{"formula": "PdNi6Al intermetallic", "sg": "P4/mmm", "case": "(001) biaxial strain, ε = -0.8%", "xc": "EAM (force field)", "E(ε) − E(0) [meV atom⁻¹]": 0.708, "avg. in-plane stress (+ = tension) [GPa]": -1.196}
{"formula": "Fe5Co2MnNi2 intermetallic", "sg": "P4/mmm", "case": "under uniaxial strain of -1% in the [100] direction", "xc": "MEAM (force field)", "E(ε) − E(0) [meV atom⁻¹]": 0.196, "uniaxial stress (tension positive) [GPa]": -0.542}
{"formula": "rutile-type zirconium dioxide", "sg": "P42/mnm", "case": "(001) biaxial strain, ε = -1%", "xc": "rigid-ion Morse (force field)", "E(ε) − E(0) [meV atom⁻¹]": 3.610, "avg. in-plane stress (+ = tension) [GPa]": -4.568}
{"formula": "In3NPAs", "sg": "Cm", "case": "under uniaxial strain of -0.8% in the [001] direction", "xc": "GGA-PBE", "E(ε) − E(0) [meV atom⁻¹]": 0.249, "uniaxial stress (tension positive) [GPa]": -0.403}
{"formula": "yttrium scandium indium nitride YSc2InN4", "sg": "I-4m2", "case": "under uniaxial strain of -1.6% in the [110] direction", "xc": "PET-OMat-S (machine-learned potential)", "E(ε) − E(0) [meV atom⁻¹]": 2.918, "uniaxial stress (tension positive) [GPa]": -4.661}
{"formula": "cubic BaTiO3", "sg": "Pm-3m", "case": "+1% uniaxial strain along [110], other dimensions held", "xc": "GGA-PBEsol", "E(ε) − E(0) [meV atom⁻¹]": 1.243, "uniaxial stress (tension positive) [GPa]": 3.296}
{"formula": "yttrium scandium indium nitride Y2Sc2InN5", "sg": "I4mm", "case": "(001) biaxial strain, ε = -1%", "xc": "MACE-MPA-0 (machine-learned potential)", "E(ε) − E(0) [meV atom⁻¹]": 2.849, "avg. in-plane stress (+ = tension) [GPa]": -3.450}
{"formula": "ordered GaTe0.25Se0.5S0.25", "sg": "P3m1", "case": "(0001) biaxial strain, ε = -4.5%", "xc": "PET-MAD-S 1.6+D3(BJ) (machine-learned potential)", "E(ε) − E(0) [meV atom⁻¹]": 40.34, "avg. in-plane stress (+ = tension) [GPa]": -6.187}